Calculated properties

Compound & Symmetry & System & Functional & Magnetic moment per atom [μB/atom] \\
\hline
FeRuBi$_{2}$O$_{6}$ & R3 & under uniaxial strain of -1.5% in the [0001] direction & DFT-r2SCAN & 0.41 \\
Sn$_{4}$AuGd$_{2}$ & P-4m2 & under uniaxial strain of -2.4% in the [100] direction & DFT-PBEsol & 2.01 \\
Fe3ZnC & Pm-3m & +1.6% biaxial strain in the (001) plane, other dimensions held & DFT (LDA) & 0.83 \\
HfVTe4 & P2/m & - & rev-vdW-DF2 & 0.23 \\
Cu$_{3}$Ca$_{2}$O$_{4}$Cl$_{2}$ & I4/mmm & - & DFT-r2SCAN & 0.10 \\
Na2Mn2Si2O7 & Ama2 & - & PBE+U & 0.00 \\
Ag5CrSi2O8 & C2 & - & PBE+U & 0.19 \\
Fe4Co3Ni & Cmmm & -1.5% biaxial strain in the (001) plane, other dimensions held & WC & 2.05 \\
NiCuPt & F-43m & - & DFT-PBE & 0.31 \\
Mn$_{2}$CaSb$_{2}$ & P-3m1 & - & DFT-PBEsol & 0.00 \\
FeBaKO$_{3}$ & Cmce & - & DFT-r2SCAN & 0.00 \\
MoWFe$_{2}$O$_{8}$ & P2 & biaxial ε$_{∥}$ = +0.8%, (010) plane & DFT-PBE & 0.67 \\
Sn$_{2}$Au$_{2}$Nd & I4/mmm & - & rSCAN & 0.70 \\
CoK$_{2}$Se$_{2}$O$_{6}$ & C2/m & - & DFT-r2SCAN & 0.00 \\
Ti$_{2}$BiLaO$_{6}$ & P4/mmm & - & rSCAN & 0.14 \\
Mn4HgO8 & C2/m & on the lattice of Mn4ZnO8 & revPBE & 0.12 \\